First-principles data

Compound	System	Theory	Remark	Result
clean W(110)	reaction MoOCl4 → MoOCl3* + Cl* at a full inhibitor layer of butylphosphonic acid (bound by BuPO3H2 → PC4H10O3* + ½ H2; 5.4 per nm²), less one molecule per cell,, 1.48 nm² supercell, gas pressure 10 Pa	transition-state theory on rev-vdW-DF2//r2SCAN+rVV10	not checked against measurements; a product has no bond to the surface, and might desorb; each molecule is taken to wait as the bound ion; the inhibitors move aside, over an unknown barrier; the reference layer relaxed to a lower form; with estimated vibrations	log10 of the back-reaction rate constant in s⁻¹ at 400 °C 3.4
clean TiN(100) surface	reaction [C6H6N]* + Ru(PhEt)(Et-chd) → [C6H6N]Ru(PhEt)* + Et-chd (Ru(PhEt)(Et-chd) = (1-ethyl-1,4-cyclohexadiene)(ethylbenzene)ruthenium) at a full inhibitor layer of aniline (bound by aniline → C6H6N* + ½ H2; 4.5 per nm²), less one molecule per cell,, 1.78 nm² supercell, gas pressure 10 Pa	transition-state theory on optB88-vdW//r2SCAN+rVV10	not checked against measurements; from a constrained structure, not a true saddle; with estimated vibrations	log10 of the back-reaction rate constant in s⁻¹ at 250 °C 2.8; log10 of the reaction probability at 250 °C -18.8